Relaxed structures from a DFT study of the reaction O-H* + O-Ti(C5H5)(NMe2)2* → (O)2Ti(C5H5)(NMe2)* + HNMe2 (later ligand exchange; following O-H* + TiCp(NMe2)3 → O-Ti(C5H5)(NMe2)2* + HNMe2; the grafted Ti is bonded to one O of the surface) on amorphous SiO2 with 4.1 OH per nm²

They can include metastable forms, forms that only their symmetry keeps from distorting, and reference structures, such as a clean host or a free molecule. Many lattices were held, and may come from another functional. Learned potentials proposed many of the starting structures, and made any amorphous part.

A slab (9 C, 28 H, 2 N, 60 O, 29 Si and 1 Ti atoms), relaxed in r2SCAN+rVV10 with the first 34 atoms held:
129
Lattice="12.0481 0 0 -0.1842 12.0409 0 0 0 27.5" pbc="T T F"
H 6.495 8.504 6
H 1.397 2.37 6.221
H 5.891 4.253 6.189
H 11.44 11.547 6.235
O 0.269 11.591 6.618
O 0.771 2.226 6.933
O 8.161 3.645 7.092
H 10.633 4.226 7.212
Si 6.606 3.958 7.436
Si 6.571 8.685 7.449
Si 0.771 0.764 7.654
O 7.192 10.182 7.743
H 2.94 4.14 7.884
Si 9.444 3.98 8.027
O 5.941 2.668 8.148
O 7.549 7.546 8.092
O 5.076 8.57 8.086
O 2.237 0.405 8.21
O 6.488 5.182 8.481
O 9.145 0.083 8.704
O 11.695 0.874 8.784
O 9.067 5.368 8.81
O 3.884 10.753 8.875
O 9.703 2.679 8.951
Si 7.654 6.183 8.968
Si 7.948 10.878 9
Si 3.326 0.06 9.347
Si 10.2 1.178 9.301
Si 4.285 9.267 9.312
O 8.806 9.659 9.647
O 2.968 8.441 9.835
O 6.863 11.426 10.101
O 5.329 9.28 10.562
O 2.308 11.819 10.685
Si 3.024 4.297 9.328
O 3.028 5.894 9.448
O 4.469 1.163 9.657
Si 5.364 2.511 9.662
O 4.392 3.748 9.994
O 1.817 3.596 10.155
O 7.321 6.421 10.535
Si 2.853 7.016 10.565
O 6.542 2.595 10.781
O 10.353 1.101 10.904
Si 9.198 9.476 11.218
O 1.405 6.773 11.257
O 11.737 3.286 11.537
O 10.668 10.028 11.532
O 4.138 7.022 11.573
O 9.038 3.187 11.742
Si 1.305 3.319 11.671
O 9.01 7.959 11.707
Si 7.106 11.488 11.702
Si 10.453 2.382 11.903
Si 4.967 8.394 11.908
Si 7.616 2.427 11.982
Si 7.667 7.078 11.965
Si 2.008 0.284 12.145
O 7.973 0.852 12.064
O 8.162 10.346 12.106
O 1.958 1.922 12.222
O 0.327 11.806 12.404
O 6.411 7.985 12.496
O 1.703 4.583 12.645
Si 1.174 6.135 12.739
O 5.852 11.314 12.707
O 3.976 9.248 12.85
Si 11.387 10.624 12.855
O 7.96 6.035 13.154
O 11.721 6.152 13.349
O 2.775 11.62 13.262
O 10.701 1.881 13.406
O 0.17 9.367 13.442
O 7.096 2.786 13.467
H 4.18 4.749 13.749
O 1.96 7.22 13.677
O 10.297 11.303 13.885
Si 3.376 10.271 13.951
H 5.862 4.714 14.289
Si 1.154 8.47 14.38
H 8.021 10.371 14.415
Si 5.966 11.271 14.355
Si 10.276 0.775 14.504
C 4.859 5.042 14.563
H 4.851 6.14 14.627
Si 8.303 6.387 14.722
O 9.734 7.165 14.745
O 7.16 10.277 14.843
O 6.241 0.73 14.904
O 8.76 1.165 14.931
Si 7.314 1.935 14.858
Si 11.227 6.566 14.873
O 2.288 9.503 14.883
O 4.589 10.671 14.932
H 7.085 8.242 15.18
H 2.381 4.599 15.386
O 7.166 7.304 15.411
O 0.184 7.729 15.446
H 3.201 2.268 15.587
O 8.553 5.033 15.561
H 7.901 4.303 15.732
O 11.272 0.818 15.778
N 4.435 4.439 15.812
H 3.467 0.554 15.944
O 11.28 5.287 15.861
O 7.043 2.974 16.044
H 10.39 4.906 15.972
C 3.097 4.866 16.178
H 11.336 1.639 16.273
H 3.045 5.956 16.322
C 3.323 1.545 16.392
H 2.392 1.502 16.981
Ti 5.473 3.489 17.082
H 2.759 4.377 17.096
N 4.46 1.879 17.235
H 6.346 6.368 17.672
H 4.668 11.904 17.673
C 4.678 0.815 18.197
H 8.201 4.505 18.159
C 6.204 5.469 18.257
C 7.179 4.481 18.509
H 3.799 0.672 18.847
H 5.544 1.014 18.827
C 4.99 5.029 18.836
H 4.046 5.556 18.804
C 6.577 3.435 19.246
C 5.219 3.773 19.447
H 7.071 2.533 19.578
H 4.482 3.173 19.962

A slab (9 C, 28 H, 2 N, 60 O, 29 Si and 1 Ti atoms), relaxed in r2SCAN+rVV10 with the first 34 atoms held:
129
Lattice="12.0481 0 0 -0.1842 12.0409 0 0 0 27.5" pbc="T T F"
H 6.495 8.504 6
H 1.397 2.37 6.221
H 5.891 4.253 6.189
H 11.44 11.547 6.235
O 0.269 11.591 6.618
O 0.771 2.226 6.933
O 8.161 3.645 7.092
H 10.633 4.226 7.212
Si 6.606 3.958 7.436
Si 6.571 8.685 7.449
Si 0.771 0.764 7.654
O 7.192 10.182 7.743
H 2.94 4.14 7.884
Si 9.444 3.98 8.027
O 5.941 2.668 8.148
O 7.549 7.546 8.092
O 5.076 8.57 8.086
O 2.237 0.405 8.21
O 6.488 5.182 8.481
O 9.145 0.083 8.704
O 11.695 0.874 8.784
O 9.067 5.368 8.81
O 3.884 10.753 8.875
O 9.703 2.679 8.951
Si 7.654 6.183 8.968
Si 7.948 10.878 9
Si 3.326 0.06 9.347
Si 10.2 1.178 9.301
Si 4.285 9.267 9.312
O 8.806 9.659 9.647
O 2.968 8.441 9.835
O 6.863 11.426 10.101
O 5.329 9.28 10.562
O 2.308 11.819 10.685
Si 3.022 4.298 9.329
O 3.024 5.895 9.458
O 4.471 1.163 9.659
Si 5.366 2.513 9.666
O 4.39 3.748 9.993
O 1.813 3.597 10.153
O 7.312 6.427 10.53
Si 2.852 7.02 10.574
O 6.537 2.606 10.797
O 10.35 1.095 10.903
Si 9.193 9.47 11.217
O 1.407 6.786 11.272
O 11.734 3.282 11.536
O 10.671 10.013 11.507
O 4.135 7.03 11.583
Si 1.301 3.322 11.669
O 9.003 7.956 11.713
Si 7.105 11.488 11.702
O 9.044 3.181 11.752
Si 10.457 2.372 11.907
Si 4.966 8.401 11.914
Si 7.617 2.432 11.995
Si 7.659 7.073 11.965
Si 2.001 0.287 12.138
O 7.966 0.854 12.061
O 8.165 10.349 12.108
O 1.955 1.923 12.214
O 0.318 11.809 12.377
O 6.411 7.99 12.501
O 1.694 4.583 12.644
Si 1.167 6.132 12.746
O 5.848 11.312 12.704
Si 11.403 10.604 12.821
O 3.977 9.259 12.859
O 7.944 6.009 13.135
O 11.708 6.168 13.339
O 2.754 11.625 13.266
O 10.722 1.857 13.405
O 0.214 9.357 13.385
O 7.127 2.785 13.494
O 1.961 7.197 13.705
H 4.481 3.736 13.864
O 10.321 11.26 13.872
Si 3.363 10.279 13.957
Si 1.154 8.466 14.37
H 7.974 10.324 14.372
Si 5.949 11.276 14.353
Si 10.3 0.741 14.483
H 3.732 5.095 14.732
Si 8.286 6.331 14.711
O 9.702 7.143 14.738
H 2.775 2.231 14.755
C 4.46 4.277 14.821
O 7.132 10.27 14.844
O 6.237 0.736 14.9
O 8.767 1.063 14.892
Si 7.359 1.903 14.864
Si 11.208 6.576 14.865
O 2.278 9.505 14.887
O 4.564 10.703 14.939
H 5.444 4.728 14.977
H 7.016 8.149 15.146
O 7.125 7.221 15.4
O 0.141 7.77 15.423
O 8.57 4.977 15.529
H 2.033 3.61 15.577
O 11.297 0.93 15.746
C 2.787 2.816 15.685
H 7.917 4.267 15.757
N 4.098 3.381 15.918
O 11.321 5.317 15.865
H 10.477 4.848 15.972
O 7.149 2.884 16.105
H 11.253 0.296 16.464
H 2.477 2.167 16.502
H 3.943 5.865 17.03
Ti 5.53 3.243 17.149
H 3.97 0.567 17.155
H 5.262 7.05 17.183
N 5.79 5.065 17.621
C 4.822 6.141 17.614
H 6.578 0.375 17.673
C 4.514 1.167 17.87
H 7.455 6.285 18.003
C 5.889 1.064 18.141
H 7.69 4.58 18.393
C 6.958 5.394 18.412
C 3.996 2.237 18.648
H 2.977 2.596 18.649
H 4.49 6.38 18.638
C 6.23 2.065 19.084
C 5.054 2.779 19.411
H 7.223 2.265 19.464
H 6.697 5.6 19.463
H 4.984 3.617 20.09

A slab (9 C, 28 H, 2 N, 60 O, 29 Si and 1 Ti atoms), relaxed in r2SCAN+rVV10 with the first 34 atoms held:
129
Lattice="12.0481 0 0 -0.1842 12.0409 0 0 0 27.5" pbc="T T F"
H 6.495 8.504 6
H 1.397 2.37 6.221
H 5.891 4.253 6.189
H 11.44 11.547 6.236
O 0.269 11.59 6.618
O 0.771 2.226 6.933
O 8.161 3.645 7.092
H 10.634 4.226 7.212
Si 6.606 3.958 7.436
Si 6.571 8.685 7.449
Si 0.771 0.764 7.654
O 7.192 10.182 7.744
H 2.94 4.14 7.884
Si 9.444 3.98 8.027
O 5.941 2.668 8.148
O 7.549 7.546 8.092
O 5.076 8.57 8.086
O 2.237 0.405 8.21
O 6.488 5.182 8.481
O 9.145 0.083 8.704
O 11.695 0.874 8.784
O 9.067 5.368 8.81
O 3.884 10.753 8.875
O 9.703 2.679 8.951
Si 7.654 6.183 8.968
Si 7.948 10.878 9
Si 3.326 0.06 9.346
Si 10.2 1.178 9.301
Si 4.285 9.267 9.312
O 8.806 9.659 9.647
O 2.968 8.441 9.835
O 6.863 11.426 10.101
O 5.329 9.28 10.562
O 2.308 11.819 10.685
Si 3.024 4.296 9.328
O 3.029 5.893 9.452
O 4.471 1.163 9.659
Si 5.366 2.512 9.667
O 4.391 3.747 9.994
O 1.815 3.594 10.15
O 7.312 6.425 10.532
Si 2.851 7.018 10.567
O 6.533 2.602 10.802
O 10.347 1.093 10.903
Si 9.193 9.47 11.218
O 1.399 6.781 11.251
O 11.732 3.28 11.528
O 10.67 10.013 11.517
O 4.131 7.027 11.581
O 9.039 3.184 11.741
Si 1.299 3.319 11.664
O 9 7.955 11.713
Si 7.106 11.487 11.703
Si 10.451 2.375 11.9
Si 4.962 8.399 11.911
Si 7.617 2.43 11.997
Si 7.656 7.075 11.965
Si 2.003 0.288 12.14
O 7.965 0.852 12.067
O 8.165 10.348 12.107
O 1.955 1.925 12.22
O 0.319 11.81 12.378
O 6.404 7.986 12.502
O 1.686 4.585 12.635
Si 1.158 6.136 12.728
O 5.849 11.306 12.704
Si 11.402 10.61 12.83
O 3.973 9.256 12.854
O 7.936 6.015 13.143
O 11.702 6.165 13.327
O 2.755 11.623 13.268
O 10.707 1.867 13.401
O 0.205 9.361 13.399
O 7.14 2.785 13.5
O 1.952 7.204 13.679
H 4.944 4.603 13.931
O 10.326 11.274 13.879
Si 3.364 10.276 13.955
Si 1.153 8.465 14.369
H 8.004 10.349 14.443
Si 5.958 11.266 14.353
Si 10.31 0.745 14.493
H 3.333 4.131 14.515
H 4.7 3.036 14.735
C 4.406 4.09 14.741
Si 8.283 6.349 14.713
O 9.704 7.152 14.732
O 7.131 10.251 14.847
O 6.258 0.726 14.896
O 8.788 1.092 14.922
Si 7.366 1.903 14.873
Si 11.206 6.573 14.853
O 2.285 9.494 14.887
O 4.571 10.694 14.934
H 4.484 6.627 15.166
H 7.036 8.178 15.17
O 7.135 7.245 15.413
O 0.155 7.746 15.422
O 8.567 4.997 15.541
H 7.931 4.26 15.73
O 11.317 0.804 15.758
O 11.279 5.295 15.84
H 10.395 4.9 15.947
N 4.681 4.722 16.031
H 3.044 6.036 16.012
C 4.144 6.064 16.046
H 2.851 1.149 16.115
O 7.149 2.887 16.108
H 11.398 1.638 16.229
H 2.684 2.893 16.433
C 3.037 1.948 16.85
H 4.452 6.611 16.935
N 4.441 2.026 17.184
Ti 5.615 3.523 17.156
H 4.51 11.979 17.21
H 2.429 1.717 17.739
C 4.901 0.816 17.837
H 6.501 6.403 17.828
H 5.981 0.845 18.009
H 8.34 4.516 18.215
C 6.349 5.48 18.372
C 7.321 4.484 18.573
H 4.401 0.662 18.807
C 5.128 5.014 18.93
H 4.181 5.535 18.921
C 6.71 3.4 19.251
H 7.192 2.469 19.519
C 5.357 3.736 19.488
H 4.62 3.111 19.973

A slab (9 C, 28 H, 2 N, 60 O, 29 Si and 1 Ti atoms), relaxed in r2SCAN+rVV10 with the first 34 atoms held:
129
Lattice="12.0481 0 0 -0.1842 12.0409 0 0 0 27.5" pbc="T T F"
H 6.495 8.504 6
H 1.397 2.37 6.221
H 5.891 4.253 6.189
H 11.44 11.547 6.235
O 0.269 11.591 6.618
O 0.771 2.226 6.933
O 8.161 3.645 7.092
H 10.633 4.226 7.212
Si 6.606 3.958 7.436
Si 6.571 8.685 7.449
Si 0.771 0.764 7.654
O 7.192 10.182 7.743
H 2.94 4.14 7.884
Si 9.444 3.98 8.027
O 5.941 2.668 8.148
O 7.549 7.546 8.092
O 5.076 8.57 8.086
O 2.237 0.405 8.21
O 6.488 5.182 8.481
O 9.145 0.083 8.704
O 11.695 0.874 8.784
O 9.067 5.368 8.81
O 3.884 10.753 8.875
O 9.703 2.679 8.951
Si 7.654 6.183 8.968
Si 7.948 10.878 9
Si 3.326 0.06 9.347
Si 10.2 1.178 9.301
Si 4.285 9.267 9.312
O 8.806 9.659 9.647
O 2.968 8.441 9.835
O 6.863 11.426 10.101
O 5.329 9.28 10.562
O 2.308 11.819 10.685
Si 3.022 4.298 9.329
O 3.023 5.894 9.46
O 4.47 1.163 9.659
Si 5.365 2.513 9.665
O 4.39 3.748 9.993
O 1.814 3.594 10.152
O 7.312 6.424 10.531
Si 2.851 7.021 10.575
O 6.534 2.604 10.797
O 10.349 1.095 10.903
Si 9.193 9.472 11.219
O 1.405 6.785 11.271
O 11.732 3.285 11.532
O 10.669 10.012 11.523
O 4.132 7.032 11.585
O 9.041 3.186 11.74
Si 1.3 3.321 11.666
O 9.001 7.956 11.711
Si 7.105 11.491 11.703
Si 10.453 2.377 11.9
Si 4.966 8.402 11.915
Si 7.618 2.435 11.992
Si 7.658 7.075 11.964
Si 2 0.285 12.138
O 7.966 0.857 12.065
O 8.164 10.351 12.108
O 1.951 1.921 12.215
O 0.319 11.804 12.38
O 6.41 7.99 12.5
O 1.696 4.58 12.643
Si 1.169 6.131 12.746
O 5.849 11.319 12.707
Si 11.404 10.604 12.836
O 3.983 9.262 12.863
O 7.945 6.016 13.141
O 11.712 6.158 13.344
O 2.754 11.624 13.267
O 10.711 1.866 13.399
O 0.21 9.355 13.402
O 7.132 2.796 13.491
O 1.962 7.196 13.703
H 4.491 3.746 13.868
O 10.331 11.273 13.887
Si 3.366 10.281 13.96
Si 1.158 8.463 14.379
H 7.995 10.361 14.434
Si 5.952 11.287 14.356
Si 10.308 0.747 14.491
H 2.859 2.16 14.731
H 3.687 5.07 14.742
Si 8.284 6.357 14.712
O 9.707 7.156 14.735
C 4.446 4.279 14.829
O 6.25 0.748 14.9
O 8.782 1.1 14.91
Si 7.366 1.92 14.864
Si 11.208 6.574 14.865
O 2.287 9.499 14.891
O 7.128 10.277 14.854
O 4.566 10.716 14.941
H 5.411 4.766 14.994
H 7.023 8.185 15.142
O 7.127 7.256 15.394
O 0.155 7.75 15.432
O 8.556 5.01 15.549
H 2.044 3.5 15.55
C 2.831 2.738 15.666
O 11.304 0.818 15.766
H 7.905 4.289 15.757
N 4.11 3.362 15.919
O 11.272 5.3 15.857
H 10.383 4.917 15.976
O 7.153 2.909 16.099
H 11.355 1.65 16.242
H 2.544 2.067 16.473
H 3.927 5.862 17.035
H 4.077 0.514 17.162
Ti 5.539 3.252 17.157
H 5.244 7.052 17.159
N 5.78 5.077 17.624
C 4.809 6.15 17.609
H 6.688 0.429 17.707
C 4.591 1.141 17.877
H 7.436 6.312 17.996
C 5.966 1.092 18.164
H 7.687 4.61 18.389
C 6.949 5.418 18.409
C 4.024 2.194 18.644
H 2.989 2.506 18.636
H 4.485 6.405 18.63
C 6.255 2.11 19.107
C 5.05 2.781 19.417
H 7.235 2.346 19.502
H 6.69 5.624 19.461
H 4.939 3.616 20.094

A slab (9 C, 28 H, 2 N, 60 O, 29 Si and 1 Ti atoms), relaxed in r2SCAN+rVV10 with the first 34 atoms held:
129
Lattice="12.0481 0 0 -0.1842 12.0409 0 0 0 27.5" pbc="T T F"
H 6.495 8.504 6
H 1.397 2.37 6.221
H 5.891 4.253 6.189
H 11.44 11.547 6.235
O 0.269 11.591 6.618
O 0.771 2.226 6.933
O 8.161 3.645 7.092
H 10.633 4.226 7.212
Si 6.606 3.958 7.436
Si 6.571 8.685 7.449
Si 0.771 0.764 7.654
O 7.192 10.182 7.743
H 2.94 4.14 7.884
Si 9.444 3.98 8.027
O 5.941 2.668 8.148
O 7.549 7.546 8.092
O 5.076 8.57 8.086
O 2.237 0.405 8.21
O 6.488 5.182 8.481
O 9.145 0.083 8.704
O 11.695 0.874 8.784
O 9.067 5.368 8.81
O 3.884 10.753 8.875
O 9.703 2.679 8.951
Si 7.654 6.183 8.968
Si 7.948 10.878 9
Si 3.326 0.06 9.347
Si 10.2 1.178 9.301
Si 4.285 9.267 9.312
O 8.806 9.659 9.647
O 2.968 8.441 9.835
O 6.863 11.426 10.101
O 5.329 9.28 10.562
O 2.308 11.819 10.685
Si 3.019 4.296 9.33
O 3.007 5.893 9.454
O 4.468 1.166 9.661
Si 5.362 2.515 9.663
O 4.393 3.755 9.99
O 1.821 3.582 10.159
O 7.327 6.408 10.543
Si 2.848 7.017 10.572
O 6.536 2.605 10.791
O 10.346 1.092 10.904
Si 9.204 9.475 11.217
O 1.408 6.779 11.282
O 11.743 3.273 11.542
O 10.679 10.014 11.535
O 4.14 7.02 11.57
O 9.044 3.183 11.732
Si 1.312 3.314 11.678
O 9.008 7.96 11.701
Si 7.108 11.485 11.697
Si 10.457 2.374 11.901
Si 4.961 8.395 11.905
Si 7.619 2.437 11.985
Si 7.664 7.084 11.97
Si 2.012 0.277 12.148
O 7.949 0.856 12.08
O 8.18 10.36 12.105
O 1.962 1.914 12.23
O 0.333 11.793 12.411
O 6.41 8.001 12.483
O 1.709 4.575 12.648
O 5.842 11.277 12.679
Si 1.185 6.124 12.761
O 3.961 9.242 12.847
Si 11.399 10.604 12.86
O 7.942 6.081 13.201
O 2.781 11.621 13.271
O 10.695 1.866 13.405
O 11.731 6.139 13.372
O 0.185 9.351 13.448
O 7.131 2.817 13.478
O 1.972 7.207 13.701
H 5.713 4.782 13.927
O 10.31 11.285 13.894
Si 3.375 10.264 13.956
Si 5.957 11.274 14.324
H 4.228 2.584 14.367
Si 1.163 8.456 14.396
H 8.054 10.47 14.408
Si 10.282 0.759 14.501
C 4.948 4.673 14.682
Si 8.268 6.57 14.744
O 9.739 7.276 14.683
O 6.214 0.747 14.822
Si 7.329 1.922 14.841
O 7.194 10.34 14.831
O 8.756 1.126 14.922
C 4.175 3.513 14.92
Si 11.193 6.595 14.867
O 2.292 9.5 14.896
O 4.601 10.657 14.925
H 7.148 8.534 15.091
O 7.162 7.589 15.325
O 0.185 7.722 15.46
O 8.365 5.294 15.722
C 4.605 5.632 15.657
H 5.048 6.613 15.735
O 11.262 0.825 15.787
O 11.12 5.325 15.863
C 3.336 3.766 16.032
H 10.193 5.064 16.032
O 7.01 2.821 16.116
H 11.297 1.659 16.264
H 2.634 3.066 16.461
C 3.608 5.074 16.495
H 7.686 5.239 16.486
Ti 5.574 3.757 16.828
H 3.144 5.565 17.341
H 5.679 6.978 17.617
N 6.645 5.109 17.8
H 6.598 1.289 17.952
N 4.952 2.587 18.206
H 5.066 0.482 18.333
C 6.328 6.436 18.3
H 7.836 3.457 18.382
H 7.244 7.03 18.427
C 5.682 1.371 18.535
H 3.061 1.818 18.759
H 3.194 3.591 18.796
C 7.528 4.436 18.755
H 8.439 5.033 18.912
C 3.732 2.662 18.983
H 5.834 6.379 19.283
H 5.946 1.353 19.603
H 7.039 4.299 19.73
H 3.958 2.617 20.059

A slab (9 C, 28 H, 2 N, 60 O, 29 Si and 1 Ti atoms), relaxed in r2SCAN+rVV10 with the first 34 atoms held:
129
Lattice="12.0481 0 0 -0.1842 12.0409 0 0 0 27.5" pbc="T T F"
H 6.495 8.504 6
H 1.397 2.37 6.221
H 5.891 4.253 6.189
H 11.44 11.547 6.235
O 0.269 11.591 6.618
O 0.771 2.226 6.933
O 8.161 3.645 7.092
H 10.633 4.226 7.212
Si 6.606 3.958 7.436
Si 6.571 8.685 7.449
Si 0.771 0.764 7.654
O 7.192 10.182 7.743
H 2.94 4.14 7.884
Si 9.444 3.98 8.027
O 5.941 2.668 8.148
O 7.549 7.546 8.092
O 5.076 8.57 8.086
O 2.237 0.405 8.21
O 6.488 5.182 8.481
O 9.145 0.083 8.704
O 11.695 0.874 8.784
O 9.067 5.368 8.81
O 3.884 10.753 8.875
O 9.703 2.679 8.951
Si 7.654 6.183 8.968
Si 7.948 10.878 9
Si 3.326 0.06 9.347
Si 10.2 1.178 9.301
Si 4.285 9.267 9.312
O 8.806 9.659 9.647
O 2.968 8.441 9.835
O 6.863 11.426 10.101
O 5.329 9.28 10.562
O 2.308 11.819 10.685
Si 3.02 4.297 9.328
O 3.013 5.893 9.445
O 4.468 1.166 9.659
Si 5.362 2.515 9.664
O 4.393 3.754 9.99
O 1.821 3.58 10.152
O 7.318 6.416 10.535
Si 2.851 7.015 10.567
O 6.528 2.603 10.8
O 10.34 1.091 10.904
Si 9.202 9.468 11.217
O 1.41 6.772 11.27
O 11.742 3.269 11.53
O 10.675 10.014 11.533
O 4.144 7.015 11.563
O 9.038 3.181 11.729
Si 1.31 3.311 11.67
O 9.005 7.953 11.693
Si 7.107 11.479 11.697
Si 10.452 2.377 11.896
Si 4.965 8.39 11.903
Si 7.616 2.435 11.989
Si 7.664 7.073 11.971
Si 2.007 0.275 12.146
O 7.942 0.852 12.088
O 8.18 10.358 12.105
O 1.962 1.913 12.227
O 0.326 11.798 12.4
O 6.412 8 12.485
O 1.709 4.57 12.641
Si 1.177 6.121 12.749
O 5.838 11.266 12.673
O 3.958 9.235 12.841
Si 11.399 10.603 12.855
O 7.931 6.044 13.171
O 11.725 6.138 13.349
O 2.77 11.612 13.271
O 10.689 1.87 13.399
O 0.195 9.354 13.434
O 7.133 2.805 13.492
O 1.97 7.198 13.691
H 5.826 4.871 13.94
O 10.32 11.288 13.898
Si 3.366 10.252 13.951
H 4.343 2.649 14.271
Si 5.959 11.245 14.316
Si 1.154 8.443 14.386
H 8.037 10.394 14.366
Si 10.296 0.763 14.5
O 9.721 7.286 14.625
C 5.03 4.737 14.659
Si 8.294 6.46 14.745
O 6.232 0.718 14.821
Si 7.341 1.896 14.838
C 4.262 3.565 14.842
Si 11.161 6.588 14.844
O 7.187 10.304 14.819
O 8.775 1.131 14.948
O 2.289 9.483 14.893
O 4.593 10.65 14.921
H 7.155 8.421 15.061
O 7.163 7.488 15.326
O 0.169 7.71 15.441
C 4.64 5.671 15.644
O 8.426 5.207 15.69
H 5.07 6.656 15.749
O 11.293 0.851 15.775
O 11.053 5.32 15.833
C 3.383 3.781 15.933
H 10.078 5.085 15.918
O 6.959 2.766 16.137
H 11.341 1.706 16.212
H 2.671 3.065 16.318
C 3.618 5.084 16.429
Ti 5.6 3.793 16.769
H 7.513 5.357 16.926
H 3.109 5.556 17.26
H 5.928 7.066 17.575
N 6.85 5.182 17.77
H 6.624 1.561 18.182
N 4.912 2.808 18.242
H 8.086 3.556 18.295
C 6.365 6.441 18.349
H 5.096 0.72 18.497
C 5.666 1.639 18.693
H 3.033 1.986 18.741
H 3.084 3.763 18.678
C 7.669 4.452 18.756
H 7.199 6.992 18.799
C 3.65 2.874 18.95
H 8.498 5.085 19.092
H 5.623 6.236 19.126
H 7.059 4.17 19.618
H 5.848 1.695 19.776
H 3.824 2.9 20.035

A slab (9 C, 28 H, 2 N, 60 O, 29 Si and 1 Ti atoms), relaxed in r2SCAN+rVV10 with the first 34 atoms held:
129
Lattice="12.0481 0 0 -0.1842 12.0409 0 0 0 27.5" pbc="T T F"
H 6.495 8.504 6
H 1.397 2.37 6.221
H 5.891 4.253 6.189
H 11.44 11.547 6.235
O 0.269 11.591 6.618
O 0.771 2.226 6.933
O 8.161 3.645 7.092
H 10.633 4.226 7.212
Si 6.606 3.958 7.436
Si 6.571 8.685 7.449
Si 0.771 0.764 7.654
O 7.192 10.182 7.743
H 2.94 4.14 7.884
Si 9.444 3.98 8.027
O 5.941 2.668 8.148
O 7.549 7.546 8.092
O 5.076 8.57 8.086
O 2.237 0.405 8.21
O 6.488 5.182 8.481
O 9.145 0.083 8.704
O 11.695 0.874 8.784
O 9.067 5.368 8.81
O 3.884 10.753 8.875
O 9.703 2.679 8.951
Si 7.654 6.183 8.968
Si 7.948 10.878 9
Si 3.326 0.06 9.347
Si 10.2 1.178 9.301
Si 4.285 9.267 9.312
O 8.806 9.659 9.647
O 2.968 8.441 9.835
O 6.863 11.426 10.101
O 5.329 9.28 10.562
O 2.308 11.819 10.685
Si 3.019 4.297 9.33
O 3.007 5.892 9.453
O 4.468 1.166 9.661
Si 5.362 2.516 9.664
O 4.393 3.755 9.991
O 1.822 3.58 10.159
O 7.316 6.418 10.535
Si 2.849 7.017 10.573
O 6.529 2.602 10.803
O 10.344 1.091 10.905
Si 9.204 9.469 11.217
O 1.411 6.778 11.283
O 11.744 3.269 11.543
O 10.675 10.017 11.538
O 4.143 7.017 11.568
O 9.04 3.179 11.732
Si 1.313 3.312 11.678
O 9.007 7.954 11.692
Si 7.107 11.478 11.696
Si 10.454 2.375 11.9
Si 4.965 8.391 11.905
Si 7.619 2.431 11.99
Si 7.665 7.075 11.97
Si 2.01 0.275 12.148
O 7.944 0.849 12.089
O 8.181 10.357 12.107
O 1.966 1.913 12.234
O 0.329 11.798 12.408
O 6.413 8.003 12.486
O 1.711 4.572 12.649
O 5.838 11.262 12.673
Si 1.178 6.122 12.761
O 3.958 9.235 12.847
Si 11.401 10.603 12.86
O 7.934 6.045 13.167
O 2.773 11.613 13.274
O 10.688 1.866 13.404
O 11.726 6.139 13.361
O 0.197 9.354 13.437
O 7.141 2.799 13.494
O 1.971 7.199 13.706
H 5.876 4.863 13.897
O 10.324 11.284 13.909
Si 3.366 10.252 13.956
H 4.402 2.627 14.169
H 8.029 10.372 14.345
Si 5.96 11.238 14.315
Si 1.153 8.446 14.395
Si 10.299 0.759 14.507
C 5.055 4.72 14.586
O 9.716 7.294 14.627
C 4.294 3.54 14.74
Si 8.292 6.462 14.743
O 6.236 0.711 14.82
Si 7.344 1.888 14.84
O 7.187 10.294 14.816
Si 11.156 6.596 14.852
O 2.287 9.489 14.901
O 4.594 10.648 14.925
O 8.777 1.123 14.957
H 7.14 8.415 15.059
O 7.153 7.482 15.324
O 0.163 7.719 15.449
C 4.621 5.647 15.558
O 8.424 5.208 15.685
H 5.038 6.636 15.681
O 11.296 0.854 15.782
C 3.373 3.746 15.797
O 11.042 5.335 15.848
H 10.065 5.1 15.927
O 6.947 2.759 16.134
H 11.377 1.726 16.181
H 2.655 3.021 16.153
C 3.576 5.05 16.304
Ti 5.555 3.777 16.713
H 7.451 5.377 16.888
H 3.035 5.515 17.118
H 5.784 7.023 17.564
N 6.787 5.176 17.72
H 6.565 1.651 18.246
N 4.8 2.826 18.174
H 8.084 3.592 18.213
C 6.254 6.404 18.322
H 5.06 0.763 18.54
H 2.905 3.701 18.472
H 2.935 1.926 18.577
C 5.583 1.714 18.712
C 7.632 4.46 18.694
C 3.494 2.848 18.801
H 7.066 6.981 18.778
H 8.435 5.121 19.04
H 5.526 6.151 19.099
H 7.036 4.139 19.552
H 5.716 1.829 19.797
H 3.597 2.906 19.893
